Formula  Symmetry  Case  Functional  Remark  Result
V5RhSi2  P-4m2  -  GGA-PBEsol  without LO-TO splitting  top optical phonon 390 cm⁻¹
bcc SF6  Im-3m  at 4 GPa  rVV10  -  lowest optical phonon at the zone centre (negative if imaginary) -84.76 cm⁻¹
GeBiTe3  R-3  +4.5% uniaxial strain along [1-100], other dimensions held  rVV10  without LO-TO splitting  top optical phonon 261 cm⁻¹
AgCuAl  I4mm, no. 107  -  GGA-PBEsol  -  energy of formation -0.13 eV per atom
In3BAsSb3  Pm, no. 6  -  r²SCAN  -  energy of formation 0.07 eV per atom
AuCdAlS3  Cm, no. 8  -  GGA-PBEsol  -  lowest optical phonon at the zone centre (negative if imaginary) -35.87 cm⁻¹
NaBaSrO6I  F-43m, no. 216  -  HSE  -  mean electron mass 0.47 electron masses
Ba10LaEu  I4/mmm, no. 139  -  r²SCAN  -  density of states within about 0.4 eV of the Fermi level 1.494 states/eV per atom; spin polarisation near the Fermi level 16.15 %; largest spin moment on one atom 7.269 μB